the reaction SiClN(CH3)2* → SiN(CH3)2* + Cl* on Si-terminated Mo3Si(110); RPBE//rev-vdW-DF2 (remark: not checked against measurements); ΔE_rxn (species adsorbed separately): 0.38 eV
amorphous SiO2 surface with an OH density of 4.1 nm⁻², reaction O-H* + Mo(NtBu)2(NMe2)2 → O-Mo(NtBu)2(NMe2)* + HNMe2 (Mo(NtBu)2(NMe2)2 = bis(tert-butylimido)bis(dimethylamido)molybdenum) at a full inhibitor layer of butylphosphonic acid (bound by BuPO3H2 + OH* → PC4H10O3* + H2O; 3.4 per nm²), 1.45 nm² cell, gas at 10 Pa; transition-state theory on ωB97M-V//r2SCAN+rVV10 (remark: not checked against measurements; from a constrained structure, not a true saddle; one patch of a glass that a learned potential made; the final products' energy is unknown; the slab has a lower form; with estimated vibrations); log10 of the net rate per site in s⁻¹ at 150 °C, for this reaction in the absence of competing ones: -49.7; log10 of the net rate per site in s⁻¹ at 250 °C, for this reaction in the absence of competing ones: -41.8; log10 of the net rate per site in s⁻¹ at 350 °C, for this reaction in the absence of competing ones: -36.3